First-principles data

## amorphous-phase InGaZnO4, Ga atom (bonded to 5 O; 2.55 Å from the defect) at interstitial H (charge -1; as a hydroxyl; nearest metals Ga at 2.6 Å, Zn at 2.6 Å, Zn at 2.8 Å, In at 2.9 Å and In at 3.1 Å)
r²SCAN results
remark: such values missed their lab check; a learned potential made the glass; metals trap two of the electrons, and in HSE06 such forms are almost never as stable as charge +1
quadrupole coupling C_Q of ⁷¹Ga: -15.2 MHz
field-gradient asymmetry η: 0.81

## bare Ru(0001), reaction HfCp(NMe2)3 → C11H22HfN3* + H* (by C-H scission; HfCp(NMe2)3 = (cyclopentadienyl)tris(dimethylamido)hafnium) at a full inhibitor layer of butanal (bound by butanal → C4H7O* + ½ H2; 3.8 per nm²), less one molecule per cell,, 1.57 nm² cell
rev-vdW-DF2//r2SCAN+rVV10 results
remark: not checked against measurements
transition-state energy (relative to the separated reactants): -0.24 eV
activation barrier (from the adsorbed state): 0.50 eV
shift of the transition-state energy by the inhibitor (inhibited less uninhibited surface, each at its best site): 2.09 eV
reaction energy (from the separated reactants to the adsorbed products): -0.72 eV

## amorphous SiO2 with 4.1 OH per nm², reaction [C4H9O3P]H* + HfCl4 → [C4H9O3P]HfCl3* + HCl at a full inhibitor layer of butylphosphonic acid (bound by BuPO3H2 + OH* → PC4H10O3* + H2O; 3.4 per nm²), 1.45 nm² cell, gas at 10 Pa
transition-state theory on HSE06-D3(BJ)//r2SCAN+rVV10 results
remark: not checked against measurements; a chelated product may be lower; an unconfirmed saddle; one patch of a glass that a learned potential made; the slab has a lower form; with estimated vibrations
log10 of the reverse rate constant in s⁻¹ (250 °C): 11.7

## a free-standing (010) film of 6 cation layers cut from polar orthorhombic (Pca21) HfO2, polar axis c, at -1.5% biaxial strain, bare
one-shot HSE06 on r2SCAN+rVV10 orbitals and geometries results
remark: not checked against measurements; the k-mesh can miss a band edge
ionisation energy (mean of both faces): 8.34 eV
electron affinity (mean of both faces): 3.01 eV
calculated band gap (counting any surface states): 5.33 eV

## diamond cubic elemental silicon (Fd-3m, #227), point defect Re_i, charge 0, spin 1/2, about D2 symmetry, nucleus: Si with 4 Si at 2.35 to 2.36 Å, 4.5 Å from the atom with the most spin, mean of 4 alike, the higher in isotropic coupling's size of 2 such
r2SCAN on HSE06 geometries results
remark: sensitive to the k-mesh; the isotropic part lacks core polarization
isotropic ²⁹Si hyperfine coupling a: -24.7 MHz
axial ²⁹Si hyperfine coupling b (A∥ = a + 2b): -0.71 MHz

## BH3 adsorbed on the clean W(110) surface, undissociated, 0.88 molecules/nm²
vdW-DF2 results
shortest bond from adsorbate B to surface W: 2.33 Å

## gas-phase dissociative electron attachment e⁻ + SiCpH2 → SiCpH⁻ (rearranged) + H
ωB97M-V//ωB97X-D3(BJ) results
remark: not checked against measurements
thermochemical threshold energy at 0 K: 1.63 eV

## CaTiO3 with the perovskite structure, (001) film coherently strained to SrVO3, space group P21/m, pseudocubic axes with a ≤ b
GGA-PBEsol results
remark: not checked against measurements; its symmetry isn't settled
lattice constant a: 3.811 Å
lattice constant b: 3.811 Å
lattice constant c: 3.803 Å
volume per formula unit: 55.20 Å³
mean bond angle at the anions that join octahedra: 153.9 degrees
largest deviation of a cell angle from 90°: 1.1 degrees

## Mo thermal ALD process Mo(CH2CHCHCH2)3/O2/H2 on Mo(110), doses: 10 Pa for 2 s then 100 Pa for 10 s then 100 Pa for 10 s, with 5 s purges
a mean-field microkinetic model on r2SCAN+rVV10//rev-vdW-DF2 (worse than guessing on published processes) results
remark: this model missed its lab check; depends on steps whose barriers are unknown; the precursor already loosens a ligand as it lands; the model has no sink for the precursor's carbon, so any that stays limits growth; saturation is unsure, as dense layers rebuild the surface; no growth of Mo, with solid MoO2 favoured; that may be false, as this functional puts deposition too far uphill
net Mo growth per cycle (100 °C): 0.00 atoms/nm²
net Mo growth per cycle (200 °C): 0.00 atoms/nm²

## hydroxylated m-ZrO2(-111) slab carrying 4.5 bridging OH per nm², MoO2Br2 adsorbed, 1.33 nm² supercell
r2SCAN+rVV10 results
remark: includes a rearrangement of the surface; the adsorbed molecule has a nearly broken bond
shortest distance from the molecule's Mo to the surface's O: 1.99 Å
shortest distance from the molecule's Br to the surface's Zr: 2.91 Å
shortest distance from the molecule's O to the surface's Zr: 2.49 Å
elongation of the molecule's most stretched Mo-Br bond on adsorption: 27 %
net Bader charge of the adsorbed molecule: -0.33 e

## first transition state in the aqueous oxidation of the Si-H bond of Si(GeH3)2F-H (a cluster model of SiGe) by peracetic acid, 3 further explicit waters, etchant at 1 mol/L, multistep oxidation; at this point: Si-O forms and 2 H transfers
B3LYP-D4/C-PCM results
Si-H distance (bond to the leaving group): 1.489 Å
magnitude of the imaginary frequency: 493 cm-1
Si-O distance (forming bond): 1.958 Å
angle between the forming bond and the bond to the leaving group: 79 degrees

## Si substituting for Ru at the Σ5 (210)[001] symmetric tilt grain boundary in CsCl-type RuAl, 2.51 solute atoms per nm²
PBEsol + Landauer transport results
remark: the same calculation in r2SCAN missed its lab check on pure metals' clean boundaries; the solute changed the boundary's structure; may not be converged
specific resistance added to the clean boundary's: 0.66 fΩ m²
specific resistance: 2.36 fΩ m²
mean electron reflection probability: 76.0 %
Landauer conductance per area: 0.3220 ×10¹⁵ S/m²